Simulation summary

At the HSE06 hybrid DFT level, H in an interstitial position adjacent to H in an interstitial position (H<sub>i</sub>–H<sub>i</sub>) in sapphire (alumina) (charge +1, spin 1/2, about C1 symmetry, nucleus: O with 1 H at 1.06 Å and 4 Al at 1.91 to 2.15 Å, 2.14 Å from the atom with the most spin) (remark: this charge is never the stable one) shows a local p-channel spin population (PAW-sphere projection) of 0.088 electrons.